* HF-modified Ge(100) (3.1 HF nm⁻² added to the bare p(2×2) buckled-dimer surface), recoil ejection of H from the surface, H coordinated to 1 Ge of the surface and sitting 0.12 Å below the top atom, one run after a 3.308 eV kick straight out along the normal, lateral cell area 1.28 nm², 0 K: r2SCAN molecular dynamics upward displacement of the H atom at 2.27 fs 0.53 Å, upward displacement of the H atom at 5.34 fs 1.05 Å, upward displacement of the H atom at 9.99 fs 1.55 Å, upward displacement of the H atom at 16.6 fs 2.04 Å